Calculated properties

When an O atom (bonded to 1 In, 1 Ga and 2 Zn at 1.90 to 2.25 Å) in InGaZnO4 (amorphous, quench rate = 3 K/ps) (defect-free, quenched sample 2) is calculated with LAK on r²SCAN geometries (remark: such values missed their lab check; a learned potential made the glass), the NQCC C_Q for ¹⁷O is -2.37 MHz.